DFT results

Crystal & Space group & Case & observed & Functional & Remark & E$_{surf}$ [J m-2] \\
\hline
Al$_{5}$Pd$_{4}$Mn(110) & P4/mmm & d$_{slab}$ = 8.5 Å & - & SevenNet-0 (machine-learned potential) & - & 1.18 \\
Co8Al & I4/mmm & (001) surface, 7.0 Å film & - & DFT (r2SCAN) & - & 2.37 \\
NaBC(11$\bar{2}$0) & P6$_{3}$/mmc & d$_{slab}$ = 7.0 Å & - & PET-MAD-S 1.6 (machine-learned potential) & - & 1.62 \\
RhSr$_{2}$BaO$_{5}$(010) & Immm & d$_{slab}$ = 5.9 Å & - & r²SCAN+D3(BJ)-ATM & - & 1.52 \\
La$_{2}$MgCa(110) & P4mm & d$_{slab}$ = 13.0 Å & - & MACE-MPA-0 (machine-learned potential) & - & 0.60 \\
NiPt$_{2}$Ti$_{3}$Ge$_{3}$(11$\bar{2}$0) & P3m1 & d$_{slab}$ = 4.1 Å & - & hybrid DFT (HSE06) & doubtful: it includes the strain energy of another functional's geometry & 2.01 \\
Cd$_{2}$SeTe(100) & P4/nmm & d$_{slab}$ = 4.2 Å & - & DFT (r2SCAN) & - & 0.30 \\
Ca3RhIn3Ge2 & P-62m & (10-10) surface, 12.7 Å film & - & hybrid DFT (HSE06) & doubtful: it includes the strain energy of another functional's geometry & 0.92 \\
MgSc3In2 & P4/mmm & (110) surface, 10.0 Å film & - & DFT (LDA) & doubtful: it includes the strain energy of another functional's geometry & 1.25 \\
Zn$_{6}$HfSc$_{5}$(010) & Cmmm & d$_{slab}$ = 20.9 Å & - & hybrid DFT (HSE06) & doubtful: it includes the strain energy of another functional's geometry & 1.50 \\
Cu$_{4}$Au(110) & I4/m & d$_{slab}$ = 4.1 Å & Cu0.8Au0.2 (alloy): mean surface energy = 1.16 J/m² (1123 K) & DFT (LDA) & doubtful: it includes the strain energy of another functional's geometry & 2.32 \\
ScHf4Zn5 & P4/mmm & (110) surface, 9.2 Å film & - & DFT-PBEsol & - & 1.86 \\
KBS$_{2}$(10$\bar{1}$1) & R$\bar{3}$c & d$_{slab}$ = 10.7 Å & - & PBEsol+D3(BJ) & doubtful: it includes the strain energy of another functional's geometry & 0.35 \\
Al$_{3}$ZnNb$_{2}$(10$\bar{1}$0) & P6$_{3}$/mmc & d$_{slab}$ = 4.4 Å & - & PET-MAD-S 1.6 (machine-learned potential) & - & 1.92 \\
Mo$_{2}$Ti$_{3}$(0001) & R$\bar{3}$m & d$_{slab}$ = 18.3 Å & - & HSE12s & doubtful: it includes the strain energy of another functional's geometry & 2.63 \\
Mg2Cd2S3Se & Cm & (010) surface, 6.2 Å film & - & PBEsol+D3(BJ) & doubtful: it includes the strain energy of another functional's geometry & 0.69 \\
Sn$_{2}$Pd$_{4}$La(101) & I4/mcm & d$_{slab}$ = 11.7 Å & - & PET-OMat-S (machine-learned potential) & - & 1.00 \\
SrZnSb2 & I4/mmm & (100) surface, 4.4 Å film & - & HISS & doubtful: it includes the strain energy of another functional's geometry & 0.42 \\
Ga$_{2}$AgPtSr(100) & P4/nmm & d$_{slab}$ = 4.4 Å & - & DFT-PBEsol & - & 0.96 \\
Ac$_{2}$CsF$_{7}$(100) & Cmmm & d$_{slab}$ = 3.9 Å & - & DFT (r2SCAN) & - & 0.46 \\
NaN3 & R-3m & (10-10) surface, 7.4 Å film & - & rMS-RPBEl & doubtful: it includes the strain energy of another functional's geometry & 0.37 \\
Ti$_{3}$N(10$\bar{1}$0) & R$\bar{3}$c & d$_{slab}$ = 4.4 Å & - & DFT (LDA) & doubtful: it includes the strain energy of another functional's geometry & 2.65 \\
BaMgAu2Al2 & P-3m1 & (11-20) surface, 4.5 Å film & - & DFT (r2SCAN) & - & 0.88 \\
Cu$_{7}$Ag$_{3}$(101) & P4/mmm & d$_{slab}$ = 5.6 Å & - & PET-OMAD-S (machine-learned potential) & - & 1.61 \\
Ni$_{5}$Pd(10$\bar{1}$0) & P$\bar{6}$2m & d$_{slab}$ = 15.1 Å & - & SevenNet-0 (machine-learned potential) & - & 2.04 \\
Sc$_{2}$SbSe(11$\bar{2}$0) & P$\bar{6}$m2 & d$_{slab}$ = 9.8 Å & - & r²SCAN+SOC & doubtful: it includes the strain energy of another functional's geometry & 0.96 \\
K3In2Br5 & I4/mmm & (110) surface, 6.5 Å film & - & DFT (r2SCAN) & - & 0.09 \\
Pd$_{3}$RuSc$_{4}$(110) & P4/mmm & d$_{slab}$ = 6.8 Å & - & HISS & doubtful: it includes the strain energy of another functional's geometry & 1.61 \\
AgPd$_{4}$(010) & Immm & d$_{slab}$ = 7.8 Å & - & PET-OMAD-S (machine-learned potential) & - & 1.61 \\
Mo$_{4}$W$_{4}$Nb$_{3}$(110) & C2/m & d$_{slab}$ = 8.9 Å & - & DFT (r2SCAN) & - & 3.17 \\
InPt$_{5}$(010) & Cmmm & d$_{slab}$ = 11.9 Å & - & DFT (r2SCAN) & - & 1.97 \\
ZrYAs(100) & I4/mmm & d$_{slab}$ = 6.1 Å & - & hybrid DFT (HSE06) & doubtful: it includes the strain energy of another functional's geometry & 1.46 \\